Relaxed structures from a DFT study of the etch step (*N)SiF3 + H(g) → *N• + SiHF3(g) (H• breaking the last Si-N back bond, from the Si side; once the site has reacted with 2 HF) on β-Si3N4(0001) with 6.0 NH2 and 6.0 NH per nm²

They can include metastable forms, forms that only their symmetry keeps from distorting, and reference structures, such as a clean host or a free molecule. Many lattices were held, and may come from another functional. Learned potentials proposed many of the starting structures, and made any amorphous part.

A slab (3 F, 46 H, 68 N and 45 Si atoms, net moment 1 μB), relaxed in r2SCAN+rVV10 with the first 60 atoms held:
162
Lattice="13.1581 0 0 -6.5791 11.3953 0 0 0 25" pbc="T T F"
H 10.91 0.98 6
H 6.86 1.36 6
H 1.97 1.46 6
H 4.33 4.77 6
H 0.28 5.16 6
H 8.55 5.26 6
H -2.25 8.57 6
H 6.86 8.96 6
H 1.97 9.06 6
H 4.55 1.87 6.36
H -0.66 2.73 6.36
H 9.27 3 6.36
H -2.03 5.66 6.36
H 5.92 6.52 6.36
H 2.69 6.8 6.36
H 4.55 9.46 6.36
H -0.66 10.32 6.36
H -3.89 10.6 6.36
N 8.77 0 7.2
Si 10.49 0.21 7.2
Si 7.73 1.38 7.2
Si 1.52 2.21 7.2
N -0.2 2.39 7.2
N 4.61 2.43 7.2
N 8.75 2.78 7.2
N 2.19 3.8 7.2
Si 3.91 4.01 7.2
Si 1.15 5.18 7.2
Si 8.1 6.01 7.2
N -1.97 6.22 7.2
N 6.38 6.19 7.2
N 2.17 6.58 7.2
N 8.768 7.6 7.2
Si -2.67 7.81 7.2
Si 7.73 8.98 7.2
Si 1.52 9.8 7.2
N -0.2 9.99 7.2
N 4.61 10.02 7.2
N -4.41 10.38 7.2
N 4.39 0 8.65
N 10.98 1.02 8.65
N 1.97 1.37 8.65
N 6.78 1.41 8.65
Si 5.06 1.59 8.65
Si -1.15 2.42 8.65
Si 9.25 3.59 8.65
N -2.19 3.8 8.65
N 4.41 4.82 8.65
N 0.2 5.2 8.65
N 8.55 5.17 8.65
Si -1.52 5.39 8.65
Si 5.43 6.22 8.65
Si 2.67 7.38 8.65
N 4.39 7.6 8.65
N -2.17 8.62 8.65
N 1.97 8.97 8.65
N 6.78 9 8.65
Si 5.06 9.19 8.65
Si -1.15 10.02 8.65
Si -3.91 11.18 8.65
N 8.767 0.004 10.122
Si 10.486 0.204 10.108
Si 7.738 1.396 10.108
Si 1.502 2.221 10.095
N -0.224 2.392 10.099
N 4.629 2.423 10.091
N 8.762 2.8 10.099
N 2.194 3.804 10.147
Si 3.913 4.004 10.118
Si 1.154 5.188 10.127
Si 8.086 6.003 10.105
N -1.932 6.221 10.1
N 6.358 6.18 10.095
N 2.176 6.592 10.093
N 8.775 7.588 10.111
Si -2.663 7.799 10.108
Si 7.739 8.972 10.101
Si 1.51 9.809 10.105
N -0.215 9.985 10.094
N 4.615 10.014 10.092
N -4.382 10.365 10.096
N 2.033 1.353 11.448
N 6.792 8.997 11.544
N 4.412 0 11.646
N 10.98 1.005 11.552
N 6.797 1.43 11.556
Si 5.074 1.596 11.564
Si -1.168 2.411 11.581
Si 9.257 3.613 11.569
N -2.184 3.811 11.642
N 4.383 4.81 11.575
N 0.249 5.191 11.6
N 8.544 5.187 11.552
Si -1.477 5.388 11.574
Si 5.409 6.212 11.561
Si 2.672 7.401 11.557
N 4.386 7.603 11.633
N -2.194 8.626 11.551
N 1.964 8.979 11.551
Si 5.074 9.187 11.557
Si -1.153 10.006 11.565
Si -3.88 11.183 11.553
H 2.101 1.932 12.285
N 4.541 2.469 12.922
N 8.75 2.734 12.94
N 6.452 6.247 12.897
N -2.039 6.283 12.905
N 2.197 6.517 12.924
N -0.141 10.002 12.932
N 4.578 10.067 12.929
N -4.465 10.385 12.943
Si 10.481 0.242 13.04
Si 7.724 1.367 13.03
N -0.255 2.404 12.982
Si 8.137 6.044 13.014
Si -2.688 7.853 13.044
Si 7.709 8.991 13.035
Si 1.553 9.806 13.028
Si 3.928 4.065 13.101
Si 1.162 5.157 13.125
N -4.392 7.644 13.139
N 8.773 0.003 13.169
H 0.42 1.709 13.259
N 2.257 3.88 13.545
H 4.152 1.829 13.612
H 9.491 2.703 13.643
H -2.377 5.66 13.638
H 2.93 6.545 13.634
H -0.498 10.642 13.642
H -0.419 3.104 13.695
H 6.049 6.796 13.653
H 4.234 9.436 13.653
H -4.423 10.991 13.76
F 2.163 1.423 14.308
N 6.714 1.29 14.422
N 4.549 4.964 14.426
N 0.062 5.239 14.429
N 8.679 5.233 14.423
H -0.608 5.994 14.441
N 6.738 8.938 14.449
N 2.11 8.975 14.428
N 10.854 1.106 14.475
N -2.177 8.532 14.526
H 6.043 2.03 14.582
H 8.383 4.289 14.619
H 5.542 5.032 14.585
H 1.775 8.037 14.604
H -1.199 8.773 14.605
H 6.125 9.717 14.647
H 11.786 1.42 14.703
H -2.743 9.271 14.923
Si 2.152 2.981 15.096
H 10.344 0.814 15.298
H 7.179 1.026 15.28
H 4.022 4.89 15.288
H 0.466 5.075 15.344
H 8.806 5.786 15.259
H 7.226 8.637 15.282
H 2.112 9.523 15.279
F 0.671 2.612 15.653
H 3.425 2.552 15.734
F 2.172 4.376 16.07

A slab (3 F, 46 H, 68 N and 45 Si atoms, net moment 1 μB), relaxed in r2SCAN+rVV10 with the first 60 atoms held:
162
Lattice="13.1581 0 0 -6.5791 11.3953 0 0 0 25" pbc="T T F"
H 10.91 0.98 6
H 6.86 1.36 6
H 1.97 1.46 6
H 4.33 4.77 6
H 0.28 5.16 6
H 8.55 5.26 6
H -2.25 8.57 6
H 6.86 8.96 6
H 1.97 9.06 6
H 4.55 1.87 6.36
H -0.66 2.73 6.36
H 9.27 3 6.36
H -2.03 5.66 6.36
H 5.92 6.52 6.36
H 2.69 6.8 6.36
H 4.55 9.46 6.36
H -0.66 10.32 6.36
H -3.89 10.6 6.36
N 8.77 0 7.2
Si 10.49 0.21 7.2
Si 7.73 1.38 7.2
Si 1.52 2.21 7.2
N -0.2 2.39 7.2
N 4.61 2.43 7.2
N 8.75 2.78 7.2
N 2.19 3.8 7.2
Si 3.91 4.01 7.2
Si 1.15 5.18 7.2
Si 8.1 6.01 7.2
N -1.97 6.22 7.2
N 6.38 6.19 7.2
N 2.17 6.58 7.2
N 8.768 7.6 7.2
Si -2.67 7.81 7.2
Si 7.73 8.98 7.2
Si 1.52 9.8 7.2
N -0.2 9.99 7.2
N 4.61 10.02 7.2
N -4.41 10.38 7.2
N 4.39 0 8.65
N 10.98 1.02 8.65
N 1.97 1.37 8.65
N 6.78 1.41 8.65
Si 5.06 1.59 8.65
Si -1.15 2.42 8.65
Si 9.25 3.59 8.65
N -2.19 3.8 8.65
N 4.41 4.82 8.65
N 0.2 5.2 8.65
N 8.55 5.17 8.65
Si -1.52 5.39 8.65
Si 5.43 6.22 8.65
Si 2.67 7.38 8.65
N 4.39 7.6 8.65
N -2.17 8.62 8.65
N 1.97 8.97 8.65
N 6.78 9 8.65
Si 5.06 9.19 8.65
Si -1.15 10.02 8.65
Si -3.91 11.18 8.65
N 8.773 0.01 10.136
Si 10.496 0.205 10.107
Si 7.736 1.4 10.104
Si 1.503 2.212 10.094
N -0.221 2.402 10.094
N 4.627 2.415 10.089
N 8.76 2.8 10.099
Si 3.926 3.999 10.114
Si 1.157 5.186 10.112
Si 8.084 6.003 10.104
N -1.959 6.214 10.095
N 6.36 6.194 10.096
N 2.18 6.59 10.101
N 8.772 7.59 10.132
Si -2.667 7.798 10.102
Si 7.736 8.977 10.103
Si 1.513 9.812 10.101
N -0.211 9.983 10.093
N 4.617 10.013 10.096
N -4.386 10.361 10.088
N 2.201 3.802 10.17
N 2.004 1.321 11.446
Si 5.062 1.562 11.536
Si -3.892 11.165 11.546
N 11 1.008 11.561
N 6.786 1.428 11.557
Si -1.154 2.42 11.564
Si 9.248 3.607 11.563
N 4.439 4.79 11.575
N 0.214 5.215 11.566
N 8.529 5.179 11.563
Si -1.508 5.39 11.559
Si 5.42 6.212 11.561
Si 2.665 7.407 11.557
N -2.168 8.597 11.556
N 1.965 8.985 11.554
N 6.798 9.031 11.562
Si 5.076 9.192 11.56
Si -1.147 9.986 11.556
N -2.175 11.365 11.647
N -2.189 3.804 11.657
N 4.385 7.6 11.654
H 2.225 1.933 12.225
N -0.158 2.447 12.942
N 4.456 2.41 12.886
N 8.749 2.729 12.941
N -2.035 6.257 12.932
N 6.429 6.265 12.939
N 2.124 6.563 12.949
N -0.147 9.996 12.941
N 4.56 10.062 12.939
Si 10.472 0.239 13.024
Si 7.714 1.371 13.019
Si 8.122 6.031 13.019
Si -2.682 7.834 13.023
Si 7.726 8.996 13.031
Si 1.546 9.81 13.02
N -4.421 10.377 12.974
Si 3.926 4.02 13.052
Si 1.102 5.176 13.051
N 8.765 0.009 13.183
H 0.487 1.706 13.164
N -4.387 7.626 13.185
N 2.251 3.953 13.43
H 4.192 1.794 13.645
H 9.505 2.678 13.626
H -2.446 5.622 13.619
H 6.128 7.01 13.573
H 4.165 9.427 13.633
H -0.502 10.668 13.623
H -0.346 3.083 13.706
H 2.834 6.595 13.676
H -3.676 10.333 13.67
N 10.877 1.13 14.447
N 6.69 1.323 14.413
N 0.081 5.148 14.441
N 8.679 5.193 14.424
N -2.231 8.73 14.432
N 6.71 8.892 14.43
N 2.105 8.99 14.442
H 8.358 4.241 14.546
N 4.532 4.766 14.47
H 5.357 5.346 14.454
H 11.834 1.393 14.627
H 6.081 2.117 14.571
H -0.59 5.893 14.557
H 1.711 8.078 14.629
H -1.249 8.919 14.574
H 6.073 9.662 14.587
H 10.418 0.809 15.289
H 7.175 1.078 15.268
H 3.965 4.833 15.299
H 0.568 4.931 15.3
H 8.597 5.72 15.284
H -2.678 8.42 15.285
H 7.216 8.664 15.277
H 2.084 9.567 15.274
F 3.347 1.771 15.665
F 0.773 1.946 15.69
Si 2.098 2.304 16.454
F 2.199 3.867 16.637
H 2.07 1.682 17.775

A slab (3 F, 46 H, 68 N and 45 Si atoms, net moment 1 μB), relaxed in r2SCAN+rVV10 with the first 60 atoms held:
162
Lattice="13.1581 0 0 -6.5791 11.3953 0 0 0 25" pbc="T T F"
H 10.91 0.98 6
H 6.86 1.36 6
H 1.97 1.46 6
H 4.33 4.77 6
H 0.28 5.16 6
H 8.55 5.26 6
H -2.25 8.57 6
H 6.86 8.96 6
H 1.97 9.06 6
H 4.55 1.87 6.36
H -0.66 2.73 6.36
H 9.27 3 6.36
H -2.03 5.66 6.36
H 5.92 6.52 6.36
H 2.69 6.8 6.36
H 4.55 9.46 6.36
H -0.66 10.32 6.36
H -3.89 10.6 6.36
N 8.77 0 7.2
Si 10.49 0.21 7.2
Si 7.73 1.38 7.2
Si 1.52 2.21 7.2
N -0.2 2.39 7.2
N 4.61 2.43 7.2
N 8.75 2.78 7.2
N 2.19 3.8 7.2
Si 3.91 4.01 7.2
Si 1.15 5.18 7.2
Si 8.1 6.01 7.2
N -1.97 6.22 7.2
N 6.38 6.19 7.2
N 2.17 6.58 7.2
N 8.768 7.6 7.2
Si -2.67 7.81 7.2
Si 7.73 8.98 7.2
Si 1.52 9.8 7.2
N -0.2 9.99 7.2
N 4.61 10.02 7.2
N -4.41 10.38 7.2
N 4.39 0 8.65
N 10.98 1.02 8.65
N 1.97 1.37 8.65
N 6.78 1.41 8.65
Si 5.06 1.59 8.65
Si -1.15 2.42 8.65
Si 9.25 3.59 8.65
N -2.19 3.8 8.65
N 4.41 4.82 8.65
N 0.2 5.2 8.65
N 8.55 5.17 8.65
Si -1.52 5.39 8.65
Si 5.43 6.22 8.65
Si 2.67 7.38 8.65
N 4.39 7.6 8.65
N -2.17 8.62 8.65
N 1.97 8.97 8.65
N 6.78 9 8.65
Si 5.06 9.19 8.65
Si -1.15 10.02 8.65
Si -3.91 11.18 8.65
N 8.769 0.004 10.126
Si 10.488 0.201 10.1
Si 7.739 1.396 10.101
Si 1.5 2.211 10.096
N -0.223 2.401 10.092
N 4.631 2.422 10.093
N 8.759 2.799 10.098
Si 3.918 3.999 10.115
Si 1.156 5.187 10.121
Si 8.086 6.003 10.103
N -1.937 6.215 10.102
N 6.359 6.181 10.096
N 2.178 6.59 10.095
N -4.381 7.59 10.131
Si -2.659 7.796 10.105
Si 7.744 8.981 10.102
Si 1.507 9.811 10.097
N -0.215 9.984 10.094
N 4.62 10.015 10.093
N -4.381 10.368 10.094
N 2.196 3.802 10.18
N 2.004 1.333 11.454
Si 5.077 1.574 11.541
Si -1.173 2.409 11.548
Si 2.681 7.417 11.536
N 1.962 8.981 11.548
N 10.98 1.003 11.551
N 6.796 1.418 11.554
Si 9.244 3.607 11.56
N -2.192 3.804 11.649
N 4.399 4.806 11.586
N 0.238 5.207 11.606
N 8.533 5.181 11.559
Si -1.497 5.383 11.567
Si 5.417 6.219 11.555
N 4.396 7.612 11.637
N -2.162 8.598 11.559
N 6.809 9.034 11.56
Si 5.09 9.201 11.554
Si -1.147 9.994 11.56
Si -3.89 11.177 11.554
N -2.171 11.379 11.657
H 2.166 1.948 12.246
N -0.191 2.438 12.925
N 4.531 2.444 12.901
N 8.744 2.731 12.94
N -2.053 6.243 12.936
N 6.439 6.272 12.918
N 2.215 6.527 12.911
N -0.144 9.996 12.941
N 4.576 10.065 12.936
Si 10.474 0.235 13.022
Si 7.719 1.364 13.019
Si 8.127 6.039 13.011
Si -2.679 7.838 13.026
Si 7.731 8.999 13.034
Si 1.55 9.806 13.015
N -4.423 10.383 12.974
Si 3.982 4.038 13.087
Si 1.151 5.202 13.089
N 8.77 0.001 13.175
H 0.34 1.615 13.17
N -4.381 7.629 13.182
H 9.493 2.695 13.633
N 2.282 3.935 13.587
H -2.537 5.613 13.582
H 2.943 6.585 13.616
H 6.118 6.98 13.583
H 4.191 9.429 13.635
H -0.497 10.667 13.624
H 4.33 1.826 13.679
H -0.57 2.913 13.729
H -3.699 10.372 13.692
H -0.709 5.846 14.327
N 6.72 1.282 14.426
H 5.608 5.125 14.429
N 8.672 5.199 14.415
N -2.222 8.724 14.432
N 6.717 8.89 14.432
N 2.111 8.966 14.422
N 10.867 1.11 14.461
N 4.674 4.743 14.5
N 0.127 5.287 14.467
H 8.354 4.249 14.558
H 1.717 8.048 14.582
H -1.24 8.915 14.576
H 6.083 9.662 14.59
H 11.823 1.282 14.735
H 6.153 2.082 14.682
Si 2.053 3.232 15.104
H 7.205 0.939 15.245
H 4.113 5.249 15.17
H 10.317 0.831 15.263
H 0.572 5.537 15.342
H 8.639 5.73 15.275
H -2.675 8.429 15.287
H 7.23 8.675 15.279
H 2.078 9.521 15.268
F 3.125 2.093 15.376
F 0.698 2.498 15.465
H 5.545 3.471 16.057
F 2.24 4.279 16.29

A slab (45 H, 68 N and 44 Si atoms, net moment 1 μB), relaxed in r2SCAN+rVV10 with the first 60 atoms held:
157
Lattice="13.1581 0 0 -6.5791 11.3953 0 0 0 25" pbc="T T F"
H 10.91 0.98 6
H 6.86 1.36 6
H 1.97 1.46 6
H 4.33 4.77 6
H 0.28 5.16 6
H 8.55 5.26 6
H -2.25 8.57 6
H 6.86 8.96 6
H 1.97 9.06 6
H 4.55 1.87 6.36
H -0.66 2.73 6.36
H 9.27 3 6.36
H -2.03 5.66 6.36
H 5.92 6.52 6.36
H 2.69 6.8 6.36
H 4.55 9.46 6.36
H -0.66 10.32 6.36
H -3.89 10.6 6.36
N 8.77 0 7.2
Si 10.49 0.21 7.2
Si 7.73 1.38 7.2
Si 1.52 2.21 7.2
N -0.2 2.39 7.2
N 4.61 2.43 7.2
N 8.75 2.78 7.2
N 2.19 3.8 7.2
Si 3.91 4.01 7.2
Si 1.15 5.18 7.2
Si 8.1 6.01 7.2
N -1.97 6.22 7.2
N 6.38 6.19 7.2
N 2.17 6.58 7.2
N 8.768 7.6 7.2
Si -2.67 7.81 7.2
Si 7.73 8.98 7.2
Si 1.52 9.8 7.2
N -0.2 9.99 7.2
N 4.61 10.02 7.2
N -4.41 10.38 7.2
N 4.39 0 8.65
N 10.98 1.02 8.65
N 1.97 1.37 8.65
N 6.78 1.41 8.65
Si 5.06 1.59 8.65
Si -1.15 2.42 8.65
Si 9.25 3.59 8.65
N -2.19 3.8 8.65
N 4.41 4.82 8.65
N 0.2 5.2 8.65
N 8.55 5.17 8.65
Si -1.52 5.39 8.65
Si 5.43 6.22 8.65
Si 2.67 7.38 8.65
N 4.39 7.6 8.65
N -2.17 8.62 8.65
N 1.97 8.97 8.65
N 6.78 9 8.65
Si 5.06 9.19 8.65
Si -1.15 10.02 8.65
Si -3.91 11.18 8.65
N 8.77 0.01 10.123
Si 10.491 0.204 10.107
Si 7.738 1.399 10.102
Si 1.499 2.2 10.096
N -0.222 2.401 10.099
N 4.631 2.416 10.092
N 8.761 2.8 10.099
Si 3.93 3.996 10.104
Si 1.154 5.193 10.107
Si 8.088 5.999 10.107
N -1.962 6.212 10.096
N 6.362 6.189 10.099
N 2.179 6.592 10.101
N 8.771 7.588 10.13
Si -2.668 7.798 10.102
Si 7.736 8.975 10.103
Si 1.51 9.817 10.098
N -0.215 9.982 10.095
N 4.619 10.014 10.097
N -4.382 10.358 10.087
N 2.198 3.799 10.182
N 2.037 1.321 11.436
Si 5.07 1.568 11.546
N 1.968 8.995 11.546
Si -3.885 11.159 11.546
N 10.975 1.004 11.565
N 6.789 1.42 11.552
Si -1.16 2.395 11.579
Si 9.252 3.6 11.568
N 4.421 4.804 11.553
N 0.208 5.209 11.553
N 8.54 5.176 11.563
Si -1.512 5.387 11.563
Si 5.421 6.213 11.565
Si 2.668 7.425 11.554
N -2.175 8.597 11.557
N 6.797 9.021 11.561
Si 5.077 9.195 11.564
Si -1.147 9.983 11.562
N -2.18 3.795 11.665
N 4.388 7.602 11.654
N -2.169 11.369 11.662
H 2.17 1.921 12.246
N 4.528 2.444 12.917
N 8.74 2.726 12.943
N -2.011 6.259 12.943
N -0.153 9.973 12.949
N 4.565 10.067 12.944
Si 10.451 0.236 13.033
H 0.177 1.246 12.993
Si 7.712 1.362 13.015
N -0.212 2.189 12.998
Si 3.88 4.024 12.998
Si 1.132 5.235 13.016
Si 8.12 6.015 13.024
N 6.42 6.205 12.951
N 2.113 6.622 12.954
Si -2.685 7.829 13.026
Si 7.721 8.98 13.032
Si 1.542 9.797 13.024
N -4.43 10.366 12.962
H 0.6 2.791 13.136
N 2.159 3.841 13.116
N -4.391 7.61 13.179
N 2.17 11.391 13.168
H 4.165 1.814 13.625
H 9.498 2.65 13.626
H -2.402 5.63 13.644
H 2.861 6.56 13.646
H 6.08 6.881 13.637
H 4.176 9.429 13.64
H -0.502 10.644 13.633
H -3.706 10.349 13.681
N 10.826 1.149 14.443
N 6.7 1.293 14.418
N 4.253 4.901 14.43
N 8.691 5.187 14.429
N -2.249 8.725 14.437
N 6.714 8.885 14.434
H 11.734 1.593 14.515
N 0.314 5.168 14.518
N 2.121 9.011 14.452
H 6.074 2.073 14.572
H 8.391 4.229 14.553
H 5.225 5.079 14.645
H -1.265 8.905 14.589
H 6.078 9.656 14.589
H -0.347 5.915 14.696
H 1.794 8.078 14.658
H -0.103 4.279 14.765
H 10.46 0.805 15.32
H 7.2 1.062 15.267
H 3.708 4.689 15.255
H 8.613 5.714 15.289
H -2.7 8.408 15.285
H 7.224 8.666 15.281
H 2.103 9.599 15.275

A slab (45 H, 68 N and 44 Si atoms, net moment 1 μB), relaxed in r2SCAN+rVV10 with the first 60 atoms held:
157
Lattice="13.1581 0 0 -6.5791 11.3953 0 0 0 25" pbc="T T F"
H 10.91 0.98 6
H 6.86 1.36 6
H 1.97 1.46 6
H 4.33 4.77 6
H 0.28 5.16 6
H 8.55 5.26 6
H -2.25 8.57 6
H 6.86 8.96 6
H 1.97 9.06 6
H 4.55 1.87 6.36
H -0.66 2.73 6.36
H 9.27 3 6.36
H -2.03 5.66 6.36
H 5.92 6.52 6.36
H 2.69 6.8 6.36
H 4.55 9.46 6.36
H -0.66 10.32 6.36
H -3.89 10.6 6.36
N 8.77 0 7.2
Si 10.49 0.21 7.2
Si 7.73 1.38 7.2
Si 1.52 2.21 7.2
N -0.2 2.39 7.2
N 4.61 2.43 7.2
N 8.75 2.78 7.2
N 2.19 3.8 7.2
Si 3.91 4.01 7.2
Si 1.15 5.18 7.2
Si 8.1 6.01 7.2
N -1.97 6.22 7.2
N 6.38 6.19 7.2
N 2.17 6.58 7.2
N 8.768 7.6 7.2
Si -2.67 7.81 7.2
Si 7.73 8.98 7.2
Si 1.52 9.8 7.2
N -0.2 9.99 7.2
N 4.61 10.02 7.2
N -4.41 10.38 7.2
N 4.39 0 8.65
N 10.98 1.02 8.65
N 1.97 1.37 8.65
N 6.78 1.41 8.65
Si 5.06 1.59 8.65
Si -1.15 2.42 8.65
Si 9.25 3.59 8.65
N -2.19 3.8 8.65
N 4.41 4.82 8.65
N 0.2 5.2 8.65
N 8.55 5.17 8.65
Si -1.52 5.39 8.65
Si 5.43 6.22 8.65
Si 2.67 7.38 8.65
N 4.39 7.6 8.65
N -2.17 8.62 8.65
N 1.97 8.97 8.65
N 6.78 9 8.65
Si 5.06 9.19 8.65
Si -1.15 10.02 8.65
Si -3.91 11.18 8.65
N 8.771 0.01 10.123
Si 10.491 0.204 10.107
Si 7.738 1.399 10.102
Si 1.499 2.2 10.097
N -0.223 2.401 10.1
N 4.631 2.416 10.093
N 8.761 2.8 10.099
Si 3.93 3.996 10.104
Si 1.154 5.193 10.107
Si 8.088 5.999 10.107
N -1.962 6.212 10.097
N 6.362 6.19 10.099
N 2.179 6.592 10.101
N 8.771 7.588 10.131
Si -2.668 7.798 10.102
Si 7.736 8.975 10.103
Si 1.51 9.817 10.098
N -0.215 9.981 10.095
N 4.619 10.015 10.097
N -4.382 10.357 10.086
N 2.198 3.799 10.182
N 2.035 1.319 11.436
Si 5.07 1.568 11.547
N 1.968 8.996 11.547
Si -3.884 11.157 11.545
N 10.976 1.004 11.566
N 6.789 1.421 11.553
Si -1.16 2.396 11.579
Si 9.252 3.6 11.568
N 4.422 4.804 11.553
N 0.207 5.209 11.553
N 8.539 5.176 11.563
Si -1.514 5.387 11.562
Si 5.422 6.214 11.564
Si 2.668 7.425 11.554
N -2.174 8.596 11.557
N 6.798 9.022 11.561
Si 5.077 9.196 11.564
Si -1.147 9.983 11.562
N -2.181 3.795 11.665
N 4.388 7.603 11.653
N -2.169 11.369 11.662
H 2.169 1.916 12.247
N 4.525 2.444 12.916
N 8.741 2.726 12.943
N -2.013 6.258 12.943
N -0.153 9.974 12.949
N 4.564 10.067 12.944
Si 10.451 0.236 13.034
H 0.18 1.25 12.995
Si 7.712 1.362 13.016
N -0.213 2.191 13
Si 3.88 4.024 12.998
Si 1.131 5.237 13.016
Si 8.119 6.015 13.025
N 6.419 6.209 12.952
N 2.112 6.623 12.955
Si -2.685 7.828 13.026
Si 7.722 8.981 13.032
Si 1.542 9.797 13.024
N -4.428 10.366 12.963
H 0.594 2.797 13.144
N 2.159 3.843 13.117
N -4.391 7.611 13.18
N 2.171 11.391 13.169
H 4.165 1.815 13.627
H 9.498 2.65 13.627
H -2.411 5.628 13.642
H 6.085 6.895 13.632
H 4.175 9.428 13.639
H -0.503 10.645 13.633
H 2.856 6.566 13.651
H -3.704 10.347 13.681
N 10.826 1.147 14.445
N 6.7 1.293 14.419
N 4.254 4.904 14.428
N 8.689 5.186 14.43
N -2.247 8.724 14.438
N 6.714 8.885 14.434
H 11.734 1.591 14.519
N 0.312 5.17 14.518
N 2.12 9.012 14.454
H 6.079 2.076 14.577
H 8.389 4.228 14.552
H 5.225 5.107 14.623
H -1.263 8.904 14.585
H 6.077 9.655 14.588
H -0.351 5.916 14.69
H 1.789 8.082 14.664
H -0.107 4.281 14.762
H 10.457 0.804 15.32
H 7.2 1.056 15.267
H 3.732 4.672 15.262
H 8.609 5.713 15.29
H -2.691 8.399 15.287
H 7.224 8.668 15.281
H 2.104 9.603 15.275

A slab (45 H, 68 N and 44 Si atoms, net moment 1 μB), relaxed in r2SCAN+rVV10 with the first 60 atoms held:
157
Lattice="13.1581 0 0 -6.5791 11.3953 0 0 0 25" pbc="T T F"
H 10.91 0.98 6
H 6.86 1.36 6
H 1.97 1.46 6
H 4.33 4.77 6
H 0.28 5.16 6
H 8.55 5.26 6
H -2.25 8.57 6
H 6.86 8.96 6
H 1.97 9.06 6
H 4.55 1.87 6.36
H -0.66 2.73 6.36
H 9.27 3 6.36
H -2.03 5.66 6.36
H 5.92 6.52 6.36
H 2.69 6.8 6.36
H 4.55 9.46 6.36
H -0.66 10.32 6.36
H -3.89 10.6 6.36
N 8.77 0 7.2
Si 10.49 0.21 7.2
Si 7.73 1.38 7.2
Si 1.52 2.21 7.2
N -0.2 2.39 7.2
N 4.61 2.43 7.2
N 8.75 2.78 7.2
N 2.19 3.8 7.2
Si 3.91 4.01 7.2
Si 1.15 5.18 7.2
Si 8.1 6.01 7.2
N -1.97 6.22 7.2
N 6.38 6.19 7.2
N 2.17 6.58 7.2
N 8.768 7.6 7.2
Si -2.67 7.81 7.2
Si 7.73 8.98 7.2
Si 1.52 9.8 7.2
N -0.2 9.99 7.2
N 4.61 10.02 7.2
N -4.41 10.38 7.2
N 4.39 0 8.65
N 10.98 1.02 8.65
N 1.97 1.37 8.65
N 6.78 1.41 8.65
Si 5.06 1.59 8.65
Si -1.15 2.42 8.65
Si 9.25 3.59 8.65
N -2.19 3.8 8.65
N 4.41 4.82 8.65
N 0.2 5.2 8.65
N 8.55 5.17 8.65
Si -1.52 5.39 8.65
Si 5.43 6.22 8.65
Si 2.67 7.38 8.65
N 4.39 7.6 8.65
N -2.17 8.62 8.65
N 1.97 8.97 8.65
N 6.78 9 8.65
Si 5.06 9.19 8.65
Si -1.15 10.02 8.65
Si -3.91 11.18 8.65
N 8.771 0.009 10.136
Si 10.494 0.205 10.107
Si 7.737 1.399 10.103
Si 1.501 2.211 10.094
N -0.221 2.397 10.099
N 4.626 2.415 10.091
N 8.76 2.799 10.099
Si 3.926 3.999 10.109
Si 1.158 5.188 10.109
Si 8.087 6.003 10.104
N -1.961 6.213 10.094
N 6.364 6.195 10.094
N 2.181 6.59 10.1
N 8.773 7.591 10.133
Si -2.666 7.798 10.102
Si 7.736 8.977 10.103
Si 1.512 9.811 10.1
N -0.212 9.984 10.094
N 4.617 10.013 10.096
N -4.388 10.363 10.089
N 2.2 3.801 10.17
N 2.013 1.327 11.449
Si 5.065 1.565 11.54
Si -3.891 11.163 11.546
N 10.994 1.005 11.561
N 6.786 1.429 11.557
Si -1.155 2.413 11.575
Si 9.25 3.604 11.564
N 4.441 4.796 11.563
N 0.211 5.217 11.559
N 8.535 5.179 11.561
Si -1.511 5.388 11.558
Si 5.425 6.216 11.558
Si 2.669 7.409 11.556
N -2.168 8.598 11.555
N 1.963 8.983 11.553
N 6.799 9.028 11.561
Si 5.077 9.192 11.56
Si -1.148 9.987 11.557
N -2.188 3.801 11.661
N 4.387 7.601 11.651
N -2.174 11.369 11.654
H 2.288 1.947 12.204
N 4.462 2.422 12.897
N 8.749 2.727 12.942
N -2.026 6.258 12.934
N 6.432 6.251 12.937
N -0.15 9.993 12.943
N 4.558 10.058 12.94
Si 10.469 0.235 13.026
Si 7.718 1.366 13.015
N -0.203 2.398 12.982
Si 3.918 4.036 13.033
Si 1.106 5.192 13.035
Si 8.125 6.029 13.018
N 2.131 6.571 12.952
Si -2.681 7.833 13.023
Si 7.726 8.991 13.03
Si 1.544 9.804 13.021
N -4.417 10.368 12.966
H 0.575 1.772 13.108
N 8.761 0.002 13.178
N -4.385 7.622 13.184
N 2.241 3.947 13.371
H 4.156 1.798 13.636
H 9.51 2.66 13.621
H -2.435 5.624 13.621
H 6.113 6.966 13.594
H 4.158 9.421 13.63
H -0.503 10.663 13.625
H -0.266 3.142 13.667
H 2.86 6.557 13.664
H -3.681 10.335 13.671
N 10.856 1.13 14.448
N 6.693 1.315 14.412
N 4.446 4.874 14.435
N 0.098 5.123 14.432
N 8.683 5.192 14.422
N -2.231 8.725 14.433
N 6.712 8.894 14.429
N 2.107 8.993 14.442
H 8.388 4.231 14.536
H 5.391 5.228 14.493
H 11.804 1.454 14.575
H 6.087 2.112 14.558
H -0.572 5.859 14.599
H 1.746 8.067 14.626
H -1.246 8.905 14.576
H 6.066 9.661 14.567
H 10.448 0.778 15.304
H 7.185 1.086 15.266
H 4.058 4.588 15.321
H 0.571 4.823 15.274
H 8.6 5.713 15.285
H -2.678 8.408 15.284
H 7.222 8.697 15.281
H 2.081 9.566 15.275
